Crystal & Symmetry & Case & Theory & Remark & Volume per atom [Å3/atom] \\
\hline
Ta-Ni-Co compound TaNiCo$_{4}$ & F$\bar{4}$3m & - & optB88-vdW & - & 11.8 \\
Hf2TaSn & Cmcm & - & r2SCAN & - & 20.4 \\
CaP$_{2}$N$_{4}$ & Cc & - & r2SCAN & - & 11.6 \\
Ag-Au-Sn compound Ag$_{4}$AuSn & C2 & - & r2SCAN & - & 18.3 \\
cesium palladium hydride CsPd$_{2}$H & Fd$\bar{3}$m & - & PBEsol & - & 17.9 \\
Sc2S & I4/mmm & - & r2SCAN & - & 17.5 \\
magnesium zinc oxide Mg$_{2}$ZnO$_{3}$ & Cmcm & - & PBEsol & - & 11.1 \\
Ti3MoCuNi & I4/mmm & +2% biaxial strain in the (110) plane & EAM (force field) & doubtful: it relaxed to a cell whose proportions differ from the given one's by over 8% & 15.5 \\
lead telluride PbTe$_{2}$ & I4/mcm & - & LAK & - & 36.6 \\
niobium chromium carbide NbCr$_{2}$C$_{2}$ & R$\bar{3}$m & - & LDA & - & 10.1 \\
Tl$_{2}$SBr$_{6}$ & Fm$\bar{3}$m & - & r2SCAN & - & 30.4 \\
Pd-Ni compound Pd$_{4}$Ni & I4/mmm & +2% uniaxial strain along [110] & PBEsol & - & 13.9 \\